- [TeO(C2H4NO2)(OH)4]− in water, octahedral, singlet, ligand bound by 1 amine N; ligand, in any protonation state: glycinate: B3LYP-D4/C-PCM with no outer waters Te–N(amine) bond length 2.269 Å, Te–O(oxo) bond distance 1.858 Å, minimum Te–OH bond distance 1.955 Å, largest Te–O(hydroxido) bond distance 2.001 Å